{"formula": "orthorhombic antipolar Hf₀.₅Zr₀.₅O₂ (space group No. 61, Pbca) containing strontium on 3.12% of its cation sites and charge-balancing oxygen vacancies on 1.56% of its O sites", "case": "coherent with the (111) plane of the polar phase at 0% biaxial strain, in its own most stable orientation, one SQS supercell (Zr₁₆Hf₁₅SrO₆₃)", "xc": "r2SCAN+rVV10", "effective coordination number of strontium": 6.3, "average length of bonds to Sr [Å]": 2.460, "effective coordination number of hafnium": 6.7, "average length of bonds to Hf [Å]": 2.130, "effective coordination number of zirconium": 6.7, "average length of bonds to Zr [Å]": 2.148}